[a mean-field microkinetic model on rev-vdW-DF2 (worse than guessing on published processes)] thermal ALD of RuAl on the Al/Ru termination of RuAl(110) with Ru(acac)3 in the first half-cycle and Al(C₂H₅)₃ in the second, doses: 10 Pa for 2 s then 100 Pa for 10 s, with 5 s purges, acac: acetylacetonate (remark: this model missed its lab check; the precursor already loosens a ligand as it lands; the model has no sink for the precursor's carbon, so any that stays limits growth; no growth of RuAl, with solid Al2O3 favoured; that may be false, as this functional puts deposition too far uphill): net Al growth per cycle (200 °C) = 0.034 atoms/nm², net Ru growth per cycle (200 °C) = 0.00 atoms/nm²
[r²SCAN+rVV10] Mg substituting for Si at the coincidence interface of Si-terminated CoSi2(111) with two sheets of graphene, one solute atom per 1.10 nm², matched at 3:7 surface cells, rotated by 10.9°, graphene strained by 0.1% and 0.1% (remark: the same calculation in r2SCAN missed its lab check; an idealized interface, with no sites tried inside the graphene): Rice-Wang change in the work of separation per solute atom (negative if embrittling) (solute on the CoSi2 fracture surface) = 0.21 eV, change in the work of separation per area (solute on the CoSi2 fracture surface) = 0.03 J/m²
[ωB97M-V/SMD//B3LYP-D4] second transition state in the aqueous cleavage of the Si-Ge bond of SiH2-Ge on an edge of a ten-atom cage cut from silicon and capped with H, as on a (100) face, with Si elsewhere (a cluster model of SiGe) by water, 3 further explicit waters, in pure water, direct path with no adduct; at this point: 2 H transfers: intrinsic atomic orbital charge on the central Si = 0.88 e, intrinsic atomic orbital charge on the leaving Ge = -0.27 e
[r²SCAN+rVV10] 6-atom bismuth nucleus on the surface of monolayer WS₂, most stable flat-lying geometry (remark: the program warned about an electronic state): shortest Bi-Bi distance within the cluster = 2.85 Å, shortest distance to a surface S atom = 3.48 Å, net Bader charge on the cluster = 0.36 e, net Hirshfeld spin moment on the cluster = 0.1 μB, adhesion energy against the free cluster frozen in this shape (positive if bound) = 1.42 eV
[DD-RSH-CAM] ZrSiO₄ in I4₁/amd, Ta on the Zr site (Ta_Zr) (remark: this method missed its lab check): highest stable charge = 1 e
[rev-vdW-DF2] Ti(N(CH3)2)3Cp adsorbed on Si-terminated C54-TiSi2(111) precovered with 2.8 (Cp) per nm², slab area 1.82 × 10⁻¹⁴ cm² per cell (remark: this method missed its lab check on clean surfaces): formation energy (against Ti(N(CH3)2)3Cp(g)) = -0.69 eV
[RPBE//rev-vdW-DF2] reaction Rh(CH2CHCHCH2)(Cp)* + O* → Rh(cyclo[CCHCHCHCH])(CH2CHCHCH2)* + OH* on Rh(211) precovered with 7.9 O per nm², slab area 1.78 × 10⁻¹⁴ cm² per cell (remark: the layer rearranges into a higher form than its reference, and a lower one may exist; the barrier may be too high, as the path starts above the reactants' lowest state; the surface itself rearranges): activation barrier from the separately adsorbed reactants = 1.88 eV
[ωB97M-V//r²SCAN+rVV10 with a CCSD(T) cluster correction] OH/H-terminated Si(100)-(2×1), one OH and one H per dimer, with the OH groups all on one side of the row, etch step (*Si)2(*SiH)Si(OH) + HBr(g) → (*Si)2SiBr(OH) + *SiH2 (HBr breaking the Si-Si dimer bond), periodic surface cell, 1.18 nm² in area (remark: not checked against measurements; a proton is already shared or passed in the adsorbed state; the surface is metastable, as it has a lower form): adsorption energy before reaction (negative if bound) = -0.38 eV
[BEEF-vdW on rev-vdW-DF2 geometries] bare Al(111), ordered monolayer of the phosphonic acid C6H6F9O3P (R-PO(OH)2 → RPO3H* + ½ H2, R = 1H,1H,2H,2H-perfluorohexyl), 3.63 molecules per nm², 1 per cell (remark: not checked against measurements): work function of the uncoated surface = 4.29 eV
[r²SCAN] C at the Σ5 symmetric tilt grain boundary with [001] tilt axis and (210) GB plane in bcc W, solute coverage of one atom per 0.90 nm² (remark: this method missed its lab check): segregation energy from an interstitial site in bulk W (negative if bound) (most stable site) = -2.87 eV
[ωB97M-V//ωB97X-D3(BJ)] gas-phase reaction CoCp(CO)2 + SiF(OSiH3)3 → CoF(CO)2 + Si(OSiH3)3(cyclo[CHCHCHCHCH]), second reactant: a molecular model of a fluoride; surface modeled: silica (remark: not checked against measurements): reaction enthalpy at 298 K = 206.0 kJ/mol, Gibbs energy of reaction at 100 °C and 1 bar = 194.8 kJ/mol, Gibbs energy of reaction at 200 °C and 1 bar = 191.7 kJ/mol, Gibbs energy of reaction at 300 °C and 1 bar = 188.6 kJ/mol, Gibbs energy of reaction at 400 °C and 1 bar = 185.5 kJ/mol
[binary-encounter-Bethe (BEB) theory on G0W0 levels//ωB97X-D3(BJ)] gaseous Nb(O)Et3, name: triethyloxoniobium (remark: not checked against measurements): total electron-impact ionization cross section at 10 eV = 0.181 Å², total electron-impact ionization cross section at 12 eV = 1.07 Å², total electron-impact ionization cross section at 15 eV = 3.78 Å², total electron-impact ionization cross section at 20 eV = 9.58 Å², total electron-impact ionization cross section at 30 eV = 17.7 Å², total electron-impact ionization cross section at 50 eV = 24.1 Å²
[r²SCAN] GaN in the NaCl (B1) structure containing 8.33% lithium and 16.7% zirconium on the metal sites, relaxed lattice parameters and positions (zero stress), one Ga₃₆Zr₈Li₄N₄₈ SQS, no configurational averaging (remark: the same calculation in r2SCAN+rVV10 missed its lab check): energy relative to the wurtzite phase = 521.7 meV per formula unit
[r²SCAN+rVV10] hydroxylated α-cristobalite SiO₂(101) (single silanols, 4.9 OH/nm²), band of the Mo-O stretch of OH bonded to Mo (mixed with the motion of the slab's own bonds; one mode per cell) at the reacting site after the step O-MoCl3(OH)* + H2O → O-MoCl2(OH)2* + HCl (earlier: MoCl5 binds at O-H and loses Cl as HCl, then H2O replaces the grafted group's Cl with OH, releasing HCl), computational cell 1.6 nm² in area (remark: the product may have lower forms): mean length of the stretching bonds = 1.881 Å, Cartesian force constant between the bond's two atoms (along the bond) = 20.5 eV/Å²
[PBEsol (partly with r²SCAN force constants) + T-matrix] InP, Ni at an interstitial site (Niᵢ), charge-neutral (remark: not checked against measurements): lowest resonant phonon-scattering frequency (sharp or broad, from the scattering phase shifts) = 2.9 THz
[r²SCAN] bixbyite Y₂O₃, complex of Ca on the Y site and a vacancy on the O sublattice (Ca_Y–V_O), most stable configuration of each charge state (remark: the supercell may bias an open shell's anisotropy; not checked against measurements): slope of the formation energy with tensile biaxial strain in the (001) plane (charge 0, minimum over orientations) = -24 meV/%, slope of the formation energy with tensile biaxial strain in the (001) plane (charge 0, maximum over orientations) = -20 meV/%, slope of the formation energy with tensile strain under uniaxial stress along [110] (charge 0, minimum over orientations) = -13 meV/%, slope of the formation energy with tensile strain under uniaxial stress along [110] (charge 0, maximum over orientations) = -3 meV/%
[HSE06 on r²SCAN+rVV10 geometries] Al–Sc co-doped polar o-phase Hf₀.₅Zr₀.₅O₂ (Pca2_1) with Al on 3.12% and Sc on 3.12% of cation sites, compensated by vacancies on 1.56% of O sites, stress-free cell, one SQS of composition Hf₁₅Zr₁₅AlScO₆₃, uniform +P to -P reversal, polar ↔ spacer layers (remark: not checked against measurements; may be too low, as this method's own top may lie elsewhere; another path to the same state is lower): switching barrier = 44.0 meV per formula unit
[r²SCAN+rVV10] Si₀.₅Ge₀.₅(100), with OH on each dimer's Si and H on its Ge, on alternate sides of the row, band of the antisymmetric Si-C stretch of CH3 bonded to Si (mixed with the rock of CH3 bonded to Si; 2 modes per cell) at the reacting site after the step O-H* + SiMe3(NMe2) → O-SiMe3* + HNMe2, computational cell 1.2 nm² in area (remark: one random arrangement of the alloy; the product may have lower forms): mean length of the stretching bonds = 1.862 Å, Cartesian force constant between the bond's two atoms (along the bond) = 15.0 eV/Å², share of the named motion in the band = 61 %
[r²SCAN ΔSCF on HSE06 geometries] Si₀.₇₅Ge₀.₂₅(001)/SiO₂ heterostructure with the Si₀.₇₅Ge₀.₂₅ epitaxially strained to Si, Si atom (bonded to 3 Si at 2.32 to 2.36 Å and 1 Ge at 2.41 Å; 3.8 Å from the defect's centre; 7.7 Å into the Si0.75Ge0.25 from the interface) at a Ge vacancy (charge -2; 7.7 Å into the Si0.75Ge0.25 from the interface) in a stack (remark: atoms' shifts narrowly missed their lab check; one small model of the interface; the alloy is an ordered stand-in; the frozen core made Si's shifts 12% too large in test molecules): core-level Si 2p binding-energy shift (relative to the same atom without the defect) = -0.77 eV
[PBEsol ΔSCF on r²SCAN geometries] monoclinic HfO2(010) between Mo(110) electrodes, Mo atom (bonded to 1 N at 2.08 Å and 9 Mo at 2.60 to 3.19 Å; bonded to the added N; in the electrode's outer plane) at N on O's site (1.4 Å outside the electrode's outer plane) in a stack (remark: atoms' shifts narrowly missed their lab check; one small model of the interface): core-level Mo 3d binding-energy shift (relative to the same atom without the defect) = -0.11 eV, initial-state part of the Mo 3d shift (relative to the same atom without the defect) = -0.18 eV, final-state (screening) part of the Mo 3d shift (relative to the same atom without the defect) = 0.07 eV
[LC-ωPBE-D3(BJ)/SMD//B3LYP-D4] the aqueous cleavage of the Si-N bond of Si(OPO(OH)2)(OH)2-NHSiH3 (a cluster model of nitride in phosphoric acid) by HF with H3O⁺, 3 further explicit waters, etchant at 1 mol/L, its parts already together, associative path (remark: this method missed its lab check): Gibbs energy of the reactant complex relative to the separated reactants (25 °C) = -3.7 kJ/mol
[r²SCAN] 4H-SiC in P6₃mc, complex of Ti on the Si site and H at an interstitial site (Ti_Si–Hᵢ), polytype 4H, defect charge -1, Si position with 4-fold C coordination at 1.88-1.89 Å: Bader charge of C (mean over 3 atoms 2.0 Å from the defect's centre) = -2.52 e, Bader charge of Si (mean over 3 atoms 2.3 Å from the defect's centre) = 2.75 e, Bader charge of C (one atom 2.8 Å from the defect's centre) = -2.72 e, Bader charge of C (mean over 2 atoms 2.9 Å from the defect's centre) = -2.72 e, Bader charge of C (one atom 3.0 Å from the defect's centre) = -2.61 e, Bader charge of Si (mean over 3 atoms 3.2 Å from the defect's centre) = 2.74 e
[r²SCAN+rVV10//rev-vdW-DF2] HCHO* → CH₂* + O*, Ru(0001), 3.1 Me-amd nm⁻² precoverage, 1.59 nm² cell, Me-amd: N,N'-dimethylacetamidinate (remark: the same calculation in rev-vdW-DF2 missed its lab check on clean surfaces' barriers; the clean surface's cell may differ in width): energy of the transition state less that on the clean surface, both relative to the gas = 0.21 eV
[RPBE] Mn substituting for Ti at the coincidence interface of C54 TiSi2(001) with Ta-terminated WC-type TaN(0001), one solute atom per 1.38 nm², matched at 7:19 surface cells, rotated by 4.2°, TaN strained by -1.2% and -1.8%, with a the shortest axis and c the longest (remark: not checked against measurements; an idealized interface, with no sites tried inside the TaN): segregation energy from a substitutional site in bulk TiSi2 (negative if bound) (most stable site) = -0.67 eV